First-principles data

orthorhombic TmPt₂Si (Pnma, no. 62) / DFT (r2SCAN) / plasma frequency along the a axis: 2.4 eV / b-axis plasma energy: 3.3 eV / Drude plasma energy ħω_p in the c direction: 3.3 eV
Nb$_{2}$TiB$_{2}$ (No. 127) / DFT (r2SCAN) / intraband plasma frequency Ω$_{p}$: 4.5 eV / ⟨v_F²⟩^(1/2): 0.39 ×10⁶ m/s / Fermi-level density of states g(E$_{F}$) summed over spin: 0.61 per eV per atom / EPC constant λ: 0.41 / λ$_{tr}$: 0.43 / phonon energy at which the cumulative transport electron-phonon coupling reaches half its total: 27 meV
VFe2Ni (P4/mmm) / DFT (PBEsol) / Drude plasma energy ħω_p in the majority-spin channel: 2.3 eV / majority-spin electron–phonon coupling constant λ: 0.14 / λ$_{tr}$ (majority spin): 0.19 / minority-spin plasma energy: 4.0 eV / density of states at the Fermi energy in the minority spin channel: 0.51 per eV per atom / λ$_{ep}$ (minority spin): 0.50
Heusler InAu$_{2}$Y (No. 225) / DFT (r2SCAN) / intraband plasma frequency Ω$_{p}$: 6.4 eV / ⟨v_F²⟩^(1/2): 0.92 ×10⁶ m/s / logarithmic average phonon frequency ω$_{log}$: 5.7 meV / λ-weighted rms phonon frequency √⟨ω²⟩: 8.5 meV / product λ⟨ω²⟩ of electron-phonon coupling strength and mean-square phonon energy: 52 meV² / phonon energy at which the cumulative electron-phonon coupling λ(ω) reaches half its total: 4.9 meV
cubic Laves phase Al$_{2}$Sr / DFT (r2SCAN) / intraband plasma frequency Ω$_{p}$: 5.3 eV / ⟨v_F²⟩^(1/2): 0.76 ×10⁶ m/s / Fermi-level density of states g(E$_{F}$) summed over spin: 0.45 per eV per atom / EPC constant λ: 0.44 / λ$_{tr}$: 0.44 / phonon energy at which the cumulative transport electron-phonon coupling reaches half its total: 24 meV
NiPdSi (P-62m) / DFT (r2SCAN) / plasma frequency along the a axis: 3.6 eV / Drude plasma energy ħω_p in the c direction: 4.1 eV
Cu3Si (I4/mmm) / DFT (r2SCAN) / intraband plasma frequency Ω$_{p}$: 7.4 eV / ⟨v_F²⟩^(1/2): 0.94 ×10⁶ m/s / logarithmic average phonon frequency ω$_{log}$: 20 meV / λ-weighted rms phonon frequency √⟨ω²⟩: 24 meV / product λ⟨ω²⟩ of electron-phonon coupling strength and mean-square phonon energy: 150 meV² / phonon energy at which the cumulative electron-phonon coupling λ(ω) reaches half its total: 21 meV
In$_{11}$Sr$_{3}$ (No. 71) / DFT (r2SCAN) / plasma frequency along the a axis: 4.5 eV / b-axis plasma energy: 4.0 eV / Drude plasma energy ħω_p in the c direction: 4.4 eV